r²SCAN+U predicts that CuNiAsO4 (space group Cmcm) has a total magnetic moment per atom of 0.00 μB/atom.